First-principles data

compound & space group & system & method & result & experiment \\
\hline
rhombohedral TiNbC2 & R-3m, rhombohedral & - & DFT-r2SCAN & lattice constant a 3.121 Å; lattice constant c 15.26 Å; density 6.380 g/cm³; mean distance to the nearest neighbour 2.197 Å; shortest distance between two atoms 2.190 Å & - \\
monoclinic Pb2SnSe3 & C2/m, monoclinic & Ga replacing Pb (Ga_Pb) (site 2 of 2), 25% Ga & DFT (LDA) & lattice constant a 21.61 Å; lattice constant b 4.168 Å; lattice constant c 7.235 Å; mean distance from the doped site to its 6 nearest neighbours 2.846 Å; change in volume per atom -4.888 % & - \\
RuNiSi2 & Pmn21 & - & DFT-r2SCAN & lattice constant a 3.034 Å; lattice constant b 5.422 Å; lattice constant c 6.201 Å; density 7.029 g/cm³; mean distance to the nearest neighbour 2.334 Å; shortest distance between two atoms 2.334 Å & - \\
hexagonal Hf3Nb2Al3 & P6_3/mcm, hexagonal & Zr replacing Nb (Zr_Nb), 1 in 8 & DFT-PBEsol & lattice constant a 8.033 Å; lattice constant c 5.306 Å; mean distance from the doped site to its 8 nearest neighbours 2.795 Å; change in volume per atom 0.869 % & - \\
WTiO4 & I-4m2 & - & DFT-PBEsol & lattice constant a 3.897 Å; lattice constant c 8.525 Å; density 7.586 g/cm³; mean distance to the nearest neighbour 1.950 Å; shortest distance between two atoms 1.949 Å & - \\
In3Ga2Al2As7 & R3m & - & DFT-PBEsol & lattice constant a 4.137 Å; lattice constant c 71.04 Å & - \\
trigonal TiCoSi & P31m, trigonal & Ga replacing Si (Ga_Si) (next to 3 Co and 6 Ti), 1 in 9 & DFT-PBE & lattice constant a 6.047 Å; lattice constant c 3.715 Å; mean distance from the doped site to its 9 nearest neighbours 2.543 Å; change in volume per atom 0.810 % & - \\
trigonal Ta2Nb4C3N3 & P3m1, trigonal & Si replacing C (Si_C) (site 3 of 3), 16.7% Si & DFT-PBE & lattice constant a 3.031 Å; lattice constant c 17.25 Å; mean distance from the doped site to its 6 nearest neighbours 2.786 Å; change in volume per atom 4.166 % & - \\
cubic gadolinium sesquioxide (Gd2O3) & Ia-3, cubic & - & DFT-PBE & lattice constant a 10.85 Å & a = 10.812 Å (C-rare earth (bixbyite), not the stable form) \\
Sn3Si4 & R3m & - & DFT-PBEsol & lattice constant a 4.136 Å; lattice constant c 72.79 Å & - \\
Cu2As & P4/nmm & P substituting for As, 12.5% P & DFT-PBEsol & lattice constant a 3.732 Å; lattice constant c 5.846 Å; mean distance from the doped site to its 9 nearest neighbours 2.489 Å; change in volume per atom -1.113 % & - \\
rhombohedral HfZrTi2N4 & R-3m, rhombohedral & - & DFT-PBE & lattice constant a 3.134 Å; lattice constant c 30.47 Å; density 8.101 g/cm³; mean distance to the nearest neighbour 2.189 Å; shortest distance between two atoms 2.159 Å & - \\
trigonal CdCuO2 & P3m1, trigonal & Fe replacing Cu (Fe_Cu) (site 2 of 2), 25% Fe & DFT-PBEsol & lattice constant a 3.353 Å; lattice constant c 11.20 Å; mean distance from the doped site to its 4 nearest neighbours 1.980 Å; change in volume per atom 1.166 % & - \\
bixbyite diindium trioxide & Ia-3, cubic & Sn replacing In (Sn_In) (site 2 of 2), 1 in 16 & DFT-PBEsol & lattice constant a 10.18 Å; mean distance from the doped site to its 6 nearest neighbours 2.104 Å; change in volume per atom 0.585 % & - \\
HfNb5N6 & P-6m2 & O substituting for N (site 3 of 3), 16.7% O & DFT-r2SCAN & lattice constant a 2.982 Å; lattice constant c 16.92 Å; mean distance from the doped site to its 6 nearest neighbours 2.288 Å; change in volume per atom 0.699 % & - \\
tetragonal Ga2AlAsSb2 & I-4m2, tetragonal & - & DFT-PBEsol & lattice constant a 5.337 Å; lattice constant c 9.000 Å; density 6.282 g/cm³; mean distance to the nearest neighbour 2.747 Å; shortest distance between two atoms 2.736 Å & - \\
trigonal GaBP2 & P3m1, trigonal & - & DFT-PBEsol & lattice constant a 3.488 Å; lattice constant c 5.911 Å & - \\
monoclinic WMoS2Se2 & Pm, monoclinic & N replacing S (N_S) (site 2 of 4), 1 in 8 & r²SCAN+D3(BJ) & lattice constant a 5.576 Å; lattice constant b 3.220 Å; lattice constant c 12.70 Å; mean distance from the doped site to its 3 nearest neighbours 1.997 Å; change in volume per atom -1.054 % & - \\
FeSi-type cobalt monogermanide & - & Ga replacing Ge (Ga_Ge), 1 in 16 & DFT-PBEsol & lattice constant a 4.568 Å; mean distance from the doped site to its 13 nearest neighbours 2.631 Å; change in volume per atom -0.024 % & - \\
cubic caesium lithium molybdate (CsLiMoO4) & F-43m, cubic & Mg replacing Li (Mg_Li), 1 in 4 & DFT-PBEsol & lattice constant a 8.476 Å; mean distance from the doped site to its 4 nearest neighbours 1.917 Å; change in volume per atom 2.502 % & - \\
CaMnCoP2 & I-4m2 & - & DFT-PBEsol & lattice constant a 3.796 Å; lattice constant c 9.733 Å; density 5.114 g/cm³; mean distance to the nearest neighbour 2.355 Å; shortest distance between two atoms 2.195 Å & - \\
hexagonal AuLaO2 & P6_3/mmc, hexagonal & Cd replacing La (Cd_La), 25% Cd & DFT-PBEsol & lattice constant a 3.799 Å; lattice constant c 11.74 Å; mean distance from the doped site to its 6 nearest neighbours 2.353 Å; change in volume per atom -3.381 % & - \\
LiSr2Ge3 & Pnnm & - & DFT-PBEsol & lattice constant a 11.01 Å; lattice constant b 11.73 Å; lattice constant c 4.562 Å & - \\
tetragonal W3MoO12 & P4mm, tetragonal & N replacing O (N_O) (site 5 of 6), 4.17% N & DFT-PBEsol & lattice constant a 5.315 Å; lattice constant c 7.919 Å; mean distance from the doped site to its nearest neighbour 1.709 Å; change in volume per atom 0.454 % & - \\
rhombohedral Hg5S3Se2 & R3m, rhombohedral & - & DFT-PBEsol & lattice constant a 4.229 Å; lattice constant c 51.91 Å; density 7.787 g/cm³; mean distance to the nearest neighbour 2.578 Å; shortest distance between two atoms 2.536 Å & - \\
beta-tin-type InSb & I-4m2 & under -1% of biaxial strain in the (001) plane & DFT-PBEsol & lattice constant a 5.750 Å; lattice constant c 3.192 Å & - \\
Sn2SSe3 & P-3m1 & Cl substituting for Se (site 3 of 3), 5.56% Cl & PBE+D3(BJ) & lattice constant a 3.806 Å; lattice constant c 23.83 Å; mean distance from the doped site to its 3 nearest neighbours 2.803 Å; change in volume per atom 0.432 % & - \\
orthorhombic CdHgSTe & Pmm2, orthorhombic & Au replacing Cd (Au_Cd), under +2% of biaxial strain in the (001) plane ({001} on the underlying tetragonal axes), 12.5% Au & DFT-PBE & lattice constant a 4.550 Å; lattice constant b 4.560 Å; lattice constant c 6.062 Å; mean distance from the doped site to its 4 nearest neighbours 2.637 Å; change in volume per atom -0.776 % & - \\
molybdenum (Mo) & - & substitutional W impurity (W_Mo), 1 in 32 & DFT-PBE & lattice constant a 3.160 Å; mean distance from the doped site to its 8 nearest neighbours 2.740 Å; change in volume per atom 0.074 % & - \\
NbWSe3Te & P3m1 & Br substituting for Se (site 3 of 3), 1 in 12 & PBE+D3(BJ) & lattice constant a 3.393 Å; lattice constant c 12.88 Å; mean distance from the doped site to its 3 nearest neighbours 2.620 Å; change in volume per atom -0.740 % & - \\
monoclinic GeSi3O8 & C2/m, monoclinic & Al replacing Si (Al_Si) (site 2 of 2), 16.7% Al & DFT-PBEsol & lattice constant a 8.555 Å; lattice constant b 5.500 Å; lattice constant c 4.280 Å; mean distance from the doped site to its 6 nearest neighbours 1.872 Å; change in volume per atom 1.854 % & - \\
monoclinic FeCoNi2B4 & Pm, monoclinic & - & DFT (LDA) & lattice constant a 3.854 Å; lattice constant b 2.977 Å; lattice constant c 5.226 Å & - \\